Simulation summary

Compound; System; Theory; Remark; Result
gaseous Y(tBu)Cl2; name: (tert-butyl)dichloroyttrium; binary-encounter-Bethe (BEB) theory on G0W0 levels//ωB97X-D3(BJ); not checked against measurements; "total electron-impact ionization cross section at 10 eV 0.378 Å²; total electron-impact ionization cross section at 12 eV 1.09 Å²; total electron-impact ionization cross section at 15 eV 4.20 Å²; total electron-impact ionization cross section at 20 eV 9.74 Å²; total electron-impact ionization cross section at 30 eV 17.1 Å²; total electron-impact ionization cross section at 50 eV 22.7 Å²"
Si₃H₈* → SiH₃SiH₂SiH₂* + H* over Si-terminated tetragonal WSi₂(112) in the presence of 4.0 N(CH₃)₂ per nm²; 1.24 nm² cell; rev-vdW-DF2; not checked against measurements; reaction energy (each species adsorbed separately) -0.62 eV